GdMnSi (P4/nmm), -1% (100) biaxial strain / PBEsol+DMFT (remark: 4f levels left out) / calculated band gap 0.00 eV